r2SCAN+rVV10 gives initially bare Al(100), after adsorbing 12.6 Br per nm² (1.27 nm² cell) (remark: a rebuilt layer, which a real surface needn't reach; from a provisional projection) a mean Br-Al ICOHP (added Br bonded to 1 Al) of -6.51 eV and a mean Br-Al bond order ICOBI (added Br bonded to 1 Al) of 0.91.